Calculated properties

PBEsol gives Ti2InC MAX phase (+3.6% equibiaxial strain in (10-10), other strain components zero) an electron-phonon coupling constant λ of 0.138 and an electrons' mean free path at 300 K of 15.86 nm.
r2SCAN predicts that BaYPd2Al4 (Amm2, No. 38) has an electron-phonon coupling constant λ of 0.589 and an electrons' mean free path at 300 K of 4.306 nm.